Calculated properties

Task: estimate the PBEsol result for Mg2Sc2Cu [I4/mmm, No. 139].
Answer: formation energy per atom -0.1 eV atom⁻¹

Task: estimate the PBEsol result for NiTi [P21/m].
Answer: shortest bond length from Ni to its first coordination sphere 2.511 angstrom and largest Ni–ligand distance in the first coordination shell 2.883 angstrom

Q: What does r2SCAN-L give for Ge5C [Imm2, No. 44]?
A: The electronic DOS in a window of about ±0.4 eV centered on the Fermi energy is 0.066 states/eV per atom.

Task: estimate the MS0 result for SnPt2SSe5 [P3m1].
Answer: calculated band-gap energy 0.4 eV

Q: What does rVV10 give for Bi4Se3 [R-3m, No. 166] (with the lattice vectors of Sb4Se3)?
A: The lowest zone-center optical phonon frequency (negative if imaginary) is 20.56 cm-1.

Q: What does HSE06 give for AuIrS2 [R-3m, No. 166] ([0001] axis strained uniaxially by -2%)?
A: The ⟨ε⊥⟩ is 0.772 %.

Q: What does PET-OMat-S (machine-learned potential) give for Y2NiZn [Fm-3m]?
A: The compression modulus is 73 GPa.

Task: estimate the mBEEF result for Pb5S2Se3 [I4/mmm] (+3% biaxial strain in the (001) plane).
Answer: calculated direct band gap 0.901 eV